First-principles data

Cu/Pd(100) grown at −2% strain, 450 K and 6.2 ML s⁻¹ | VASP (PBE) | energy barrier for adatom migration on a terrace 0.631 eV | activation energy for step descent 0.490 eV | log10 of the island density in cm⁻² 12.70 | exposed seed area fraction after 1 ML of deposition 1.45 % | atoms embedded in the seed layer by exchange 0.0 %
Au/Pd(100) grown at −2% strain, 305 K and 0.1 ML s⁻¹ | GGA-PBE | energy barrier for adatom migration on a terrace 0.553 eV | activation energy for step descent 0.483 eV
homoepitaxial growth of Ag on Ag(100) at 207 K with a flux of 0.001 ML s⁻¹ | GGA-PBE | energy barrier for adatom migration on a terrace 0.434 eV | activation energy for step descent 0.500 eV
Pd on Rh(100), at 370 K and 0.3 ML/s | VASP (PBE) | energy barrier for adatom migration on a terrace 0.694 eV | activation energy for step descent 0.729 eV | log10 of the island density in cm⁻² 12.93 | exposed seed area fraction after 1 ML of deposition 25.0 % | atoms embedded in the seed layer by exchange 0.0 %